Calculated properties

According to r²SCAN+rVV10, an F atom (bonded to Ga of the surface) of reacted F2 (split into F (on As) and F (on Ga)) on clean GaAs(110) (surface concentration Γ = 0.74 nm⁻²) (remark: other products may be lower) has a F–Ga bond length to the surface of 1.77 Å and a perpendicular height above the outermost heavy atom of the adsorbate-free substrate of 1.1 Å.
At the transition-state theory on rev-vdW-DF2 with r²SCAN+rVV10's prefactor level, an isolated In adatom on clean m-ZrO2(-111) (remark: the same calculation in r2SCAN+rVV10 missed its lab check on barriers) shows a single-path hopping rate in the second most favourable direction at 25 °C of 1.2e+06 s⁻¹, a single-path hopping rate in the second most favourable direction at 100 °C of 2.4e+07 s⁻¹, a single-path hopping rate in the second most favourable direction at 250 °C of 7.5e+08 s⁻¹ and a single-path hopping rate in the second most favourable direction at 400 °C of 5e+09 s⁻¹.
At the HSE06 level, In on Hf's site next to Lu on Hf's site in monoclinic HfO2 (space group P21/c) (net spin 1 μB at charge -1 and 0 μB at charge -2, in a metastable form at charge -1) (remark: one charge is never the lowest (negative U); the pair isn't bound at some charges; from an extrapolated curve; such values missed their lab check) shows a reorganisation energy λ for q = -1, starting at the q = -2 equilibrium geometry of 0.95 eV and a mean number of phonons emitted (Huang–Rhys factor) on relaxing in charge state -1 from the charge -2 geometry of 32.
At the HSE06 level, F on O's site next to Zn on Al's site in α-Al2O3 (space group R-3c) (charge +1, spin 1/2, about C1 symmetry, nucleus: O with 3 Al at 1.88 to 1.89 Å and 1 Zn at 2.17 Å, 2.57 Å from the atom with the most spin) shows a p-orbital spin population in the atom's PAW sphere of 0.046 electrons.
At the HSE06 band edges on the r²SCAN+rVV10 line-up level, a short-circuited Ir(110)/Hf0.5Zr0.5O2(001)/Ir(110) capacitor with a monoclinic (P21/c) film (8 cation planes thick, ordered alloy, clamped to the polar phase's lattice, twofold axis a along the polar phase's long axis, fcc Ir strained to fit the film, abrupt single-domain model) (remark: this method missed its lab check) shows an n-type Schottky barrier height ΦBn (mean of the two interfaces) of 2.47 eV and an EF − E_VBM (mean of both interfaces) of 3.01 eV.
According to r²SCAN ΔSCF on r²SCAN+rVV10 geometries, a surface Si atom (bonded to F and 3 Si, and to N of the adsorbate; 1.1 Å below the adsorbate-free surface's top heavy atom) beside intact adsorbed Ta(NMe2)5 on Si(100)-(2×1), with one F on each dimer atom (coverage 0.85 per nm²) (remark: its lab check passed, but had no case like this; at best metastable, as a reacted form is lower) has a binding energy Eb of the silicon 2p3/2 level with respect to the vacuum level of the surface without adsorbates (calibrated to one measured line) of 106.82 eV, a binding energy offset of the silicon 2p3/2 photoemission peak from the substrate's own peak of 1.28 eV, a ΔBE_initial(Si 2p3/2) vs. substrate peak of 1.07 eV and a final-state component of the Si 2p3/2 CLS (referenced to the substrate line) of 0.21 eV.
According to r²SCAN+rVV10, a single Ta adatom at an A step (with a square microfacet) of Ti(0001) (remark: this method missed its lab check on barriers; the adatom is metastable, as it's lower once it enters or rearranges the surface; it may sink or react before it hops) has a step-edge diffusion barrier (hopping along the step's foot) of 0.600 eV, an Ea for step descent by hopping (initial state at the upper step edge) of 0.484 eV and a step-descent barrier by exchange, from the upper step edge of 0.328 eV.
At the r²SCAN+rVV10 level, the etch step (*C)3CH + HF(g) → (*C)3CF + H2(g) (HF replacing H) on diamond(111), with one H on each top C atom (0.88 nm² cell) (remark: charges from the smooth valence density) shows a q_Bader(reacting C) at the TS of 0.00 e and a q_Bader(reacting F) at the TS of -0.75 e.
At the PBEsol level, Fe migration by the vacancy mechanism in cubic Sc2O3 (space group Ia-3) (path: the lowest for long-range travel, on Sc's site, paired with a vacancy of Sc, charge -3) (remark: a rival form or path lies close; not checked against measurements) shows an activation volume for migration (positive when the barrier increases with pressure) of -1.6 Å3.
At the HSE06 ΔSCF on r²SCAN+rVV10 geometries level, a C atom (in C10H28GeO2SbSi2; bonded to 3 H and Si; one of 6 alike) of the adsorbed product of the step O-Ge(OEt)3* + Sb(SiMe3)3 → O-Ge(OEt)2(Sb(SiMe3)2)* + SiMe3(OEt) (earlier: Ge(OEt)4 binds at O-H and loses OEt as EtOH) on (101) surface of α-cristobalite SiO2 with a single-silanol density of 4.9 nm⁻² (surface concentration Γ = 0.61 nm⁻²) (remark: its lab check passed, but had no case like this; the product may have lower forms; less sure, as electrons probably drifted into a level that the hole pulls down) shows a binding energy Eb of the carbon 1s level with respect to the vacuum level of the surface without adsorbates (calibrated to one measured line) of 289.69 eV.
At the optB88-vdW//rev-vdW-DF2 level, Al(iPr-amd)(C2H5)2 adsorbed on Al/Cu-terminated θ-CuAl2(101) (iPr-amd: N,N'-diisopropylacetamidinate) (remark: the same calculation in rev-vdW-DF2 missed its lab check) shows an Ead (negative = bound) of -1.24 eV and a formation energy w.r.t. Al(s) + CH4(g) + NH3(g) + H2(g) of 6.62 eV.
According to r²SCAN, an O atom (bonded to 3 In and 1 Zn; 2.85 Å from the defect) at an O vacancy holding one H (charge +1; as H on metal; the missing O was bonded to 2 In, 1 Ga and 1 Zn; nearest metals In at 2.0 Å, In at 2.1 Å, Ga at 2.7 Å, Zn at 2.9 Å and Zn at 3.0 Å) in amorphous In-Ga-Zn oxide (In:Ga:Zn = 3:2:1) (remark: such values missed their lab check; a learned potential made the glass) has a nuclear quadrupole coupling constant C_Q of ¹⁷O of -2.88 MHz and a quadrupole asymmetry parameter η of 0.79.
According to HSE06 on r²SCAN geometries, an H on metal at an O vacancy holding one H (charge -1; with two electrons trapped on metals) in amorphous oxide of Ga and Zn in the atomic ratio 1:5 (remark: such values missed their lab check, which had only other elements; a learned potential made the glass; some sites may ionize in a larger cell; some sites aren't minima in HSE06; most sites are probably less stable than at charge +1) has a site-averaged ²H quadrupolar coupling magnitude abs(C_Q) over 6 sites bonded to 3 Zn of 0.044 MHz.
According to rev-vdW-DF2, adsorbed Al(CH3)2 on Me-amd-precovered (3.0 nm⁻²) Al/Ni-terminated NiAl(110) (1.64 nm² cell, Me-amd: N,N'-dimethylacetamidinate) (remark: this method missed its lab check on clean surfaces) has a formation energy E_f with respect to solid aluminum and gaseous CH4 and H2 of 0.64 eV.
According to PBEsol on r²SCAN geometries, vacancy-assisted titanium migration in ZrC (space group Fm-3m) (at a Zr lattice site with a paired Zr vacancy, rich limits bounded by the pure elements or by spontaneously forming vacancies, no competing compounds included) (remark: the same calculation in r2SCAN missed its lab check; a lower path may be missing; diffusion in real samples may be far faster) has a diffusion activation energy at the equilibrium vacancy concentration under Zr-rich conditions of 12.06 eV and a diffusion activation energy at the equilibrium vacancy concentration under C-rich conditions of 11.09 eV.
According to r²SCAN+rVV10//rev-vdW-DF2, Al(CH3CH(CH2)CH3)(CH3O) adsorbed on the aluminum-terminated (110) face of D0₂₃-type ZrAl3 (remark: the same calculation in rev-vdW-DF2 missed its lab check) has a formation energy w.r.t. Al(s) + CH4(g) + H2O(g) + H2(g) of 1.46 eV.
At the r²SCAN level, vacancy-assisted hafnium migration in Ta2AlC (space group P6_3/mmc) (begun from Hf on an Al site and an Al vacancy, lowest pair configuration with Hf relocated to an Ta site) (remark: not checked against measurements; activation energies built on it missed their lab check) shows a migration energy in the (001) plane of 1.48 eV and a peak energy of the highest impurity–vacancy exchange step, measured from the most strongly bound impurity–vacancy pair of 1.48 eV.
At the r²SCAN ΔSCF on HSE06 geometries level, an O atom (bonded to 2 Si at 1.61 Å with an angle of 134°; 2.6 Å from the defect's centre; 1.3 Å into the amorphous SiO2 from the Si/SiO2 interface at the channel's upper face) at interstitial O (charge 0; 0.8 Å into the Si from the Si/SiO2 interface at the channel's upper face) in a stack of HfO2/SiO2 (IL)/Si(001) (remark: atoms' shifts narrowly missed their lab check; one small model of the interface) shows a defect-induced shift in the O 1s binding energy of the same atom of 0.17 eV.
At the r²SCAN level, wurtzite-type BeO with zinc substituted on 8.33% of the cation sites (zero stress, single Be44Zn4O48 SQS, homogeneous polarization switching via the nonpolar h-BN-like phase) shows a half of the polarisation reversal 2P_s along the c-axis of 119.1 μC/cm2.
At the HSE06 level, boron substituting for gallium (B_Ga) in alpha-GaN shows an E_ZPL (electron capture, initial charge +1) of 3.05 eV, a Franck–Condon shift for electron capture at charge +1 of 1.24 eV, an average phonon energy for electron capture in charge state +1 of 44 meV, a Huang–Rhys factor (lower bound) for electron capture in the +1 charge state of 28.3, a classical energy barrier to non-radiative electron capture by the defect in charge state +1 of 0.66 eV and an emission maximum assuming radiative electron capture by a center of charge +1 of 1.81 eV.
At the binary-encounter-Bethe (BEB) theory on G0W0 levels//ωB97X-D3(BJ) level, gaseous TaH2Cl (name: chlorodihydridotantalum) (remark: not checked against measurements) shows a total EI cross section (8 eV) of 0.00981 Å², a total EI cross section (10 eV) of 0.375 Å², a total EI cross section (12 eV) of 0.901 Å², a total EI cross section (15 eV) of 2.57 Å², a total EI cross section (20 eV) of 5.17 Å² and a total EI cross section (30 eV) of 8.09 Å².
At the r²SCAN ΔSCF on r²SCAN+rVV10 geometries level, a surface Co atom (bonded to 9 Co, and to Cl and Mo of the adsorbate; 0.1 Å above the adsorbate-free surface's top heavy atom; one of 2 alike) beside intact adsorbed MoOCl4 on bare Co(0001) (coverage 1.19 per nm²) (remark: its lab check passed, but had no case like this; its calibration, in a metal, may not carry over; at best metastable, as a reacted form is lower; about the mean of a spin-split line) shows a Co 2p3/2 binding energy (referenced to the Fermi level, calibrated to one measured line) of 778.20 eV.
According to r²SCAN, a Zn atom (bonded to 5 O; 3.78 Å from the defect) at an O vacancy (charge +2; the missing O was bonded to 2 Ga and 1 Zn; nearest metals Ga at 1.8 Å, Zn at 1.9 Å, Ga at 2.7 Å, In at 3.1 Å and Zn at 3.1 Å) in amorphous mixed oxide of indium, gallium and zinc in the atomic proportions 1:3:6 (remark: not checked against measurements; a learned potential made the glass; without the cell's charged background, about 0.2 eV higher per unit of positive charge; with the core hole its sign may differ) has a Zn 1s binding energy shift in the initial-state approximation, relative to the Zn mean in the pristine film of -0.46 eV and an initial-state contribution to the Zn 1s binding energy shift, referenced to the same atom with no defect present of -0.31 eV.
According to r²SCAN+rVV10, a neutral Se atom on As's site in bare AlAs(110) surface (1.36 nm² supercell) (remark: this method missed its lab check; may include the trapping of the dopant's carrier) has an E_seg (layer 6 → top layer), negative if favorable of -0.82 eV, a segregation energy, 6th atomic layer → 2nd atomic layer (negative = favourable) of -0.14 eV, a ΔE_seg(L6→L3), negative for favourable segregation of -0.33 eV and a ΔE(6→4), negative when favorable of -0.24 eV.